DFT results

At the PET-MAD-S 1.6 (machine-learned potential) level, the Au_i⁰ defect in La3Au3Zn8 (P-1) (28-atom cell, from the pure elements) shows a defect formation energy of 0.76 eV.
At the TM level, the Ti_Nb⁰ defect (site 2 of 3) in Nb2TiC3 (C2/m) (36-atom cell, from the pure elements) (remark: doubtful: it includes the strain energy of another functional's geometry) shows a defect formation energy of -0.57 eV.
According to DFT (r2SCAN), the Pb_i⁰ defect in PbO (I4/m) (24-atom cell, Pb-rich) (remark: doubtful: it includes the strain energy of another functional's geometry) has a defect formation energy of 2.11 eV.
At the vdW-DF-cx level, the Ga_Ru⁰ defect in Sr2RuGa (R3m) (28-atom cell, from the pure elements) (remark: doubtful: it includes the strain energy of another functional's geometry) shows a defect formation energy of -0.86 eV.